DFT results

Crystal  Case  Theory  Hirshfeld charge on Pt [e]  Hirshfeld spin population ρ_spin(Pt)
gaseous Pt(CO)2(NCMe)⁺  doublet, rearranged, cation of: (acetonitrile)dicarbonylplatinum  ωB97X-D3(BJ)  0.39  0.73